DFT results

| Crystal | Symmetry | Functional | Bulk modulus K [GPa] |
|---|---|---|---|
| C8ClGa7Ti16 | No. 187 | PBEsol | 147 |